compound & space group & method & result & experiment \\
\hline
Ta$_{2}$O$_{5}$ & #12 & HSE06 & formation enthalpy -2.94 eV per atom & Ta2O5 (phase not stated): formation enthalpy = -488.8 kcal/mol (298 K, combustion calorimetry) \\
CuKO$_{2}$ & #127 & r2SCAN+U & density 4.01 g/cm3; ΔE vs. competing phases 59 meV atom⁻¹ & - \\